DFT results

Task: estimate the r²SCAN result for the (110) surface of platinum antimonide Pt₃Sb₂ in Ibam (11.1 Å thin film).
Answer: surface energy 1.4 J/m²

Q: What does HSE12s give for the (112̄0) surface of scandium zirconium nitride ScZrN₂ in R3̄m (6.4 Å thin film) (remark: doubtful: it includes the strain energy of another functional's geometry)?
A: The surface energy is 3.1 J/m².